Simulation summary

Mg3Sr in Fm-3m by HSE06 (remark: doubtful: it includes the strain energy of another functional's geometry) => formation enthalpy -0.02 eV/atom
LiHfIrSi in F-43m, cubic by LDA => formation enthalpy -0.88 eV/atom